DFT results

r²SCAN gives ordered Cd0.4Hg0.6S0.4Se0.6 (Cm) an energy of mixing ΔE_mix (reference states: Cd5S2Se3 and Hg5S2Se3, both in space group Cm) of 4.151 meV atom⁻¹.